compound, space group, method, Im ε_inter at ħω = 0.5 eV, Im ε_inter at ħω = 0.75 eV, Im ε_inter at ħω = 1 eV, Im ε_inter at ħω = 1.25 eV, Im ε_inter at ħω = 1.5 eV, Im ε_inter at ħω = 2 eV
ZrZnAl2, P4/mmm, r²SCAN, 5.9, 11, 11, 12, 14, 18